Q: What does r2SCAN+rVV10 give for the reaction P-O + HBr → P-Br + H-O of one molecule with one P-O bond in P-doped amorphous SiO2 (PSG) with eight Si atoms for every P atom (simulation cell Si32P4O74) (at one 1.58 Å bond picked for a low transition state and for a low product, with the attacked P bonded to 4 O, and the leaving O to 1 P and 1 Si at an angle of 143° to the bond, in the product) (remark: the glass is a bond-switching model)?
A: The P–O distance (attacked atom to leaving atom) is 3.44 Å, the interatomic distance from the attacked P center to the Br of the reacting molecule is 2.19 Å, the Br(molecule)–H(transferred) distance is 5.51 Å and the distance between the leaving O and the transferred H is 0.98 Å.